DFT results

r²SCAN+rVV10 gives InMe3 adsorbed on graphite(0001) (coverage 0.77 per nm², intact) a shortest nonbonded distance from adsorbate In to surface C of 3.19 Å.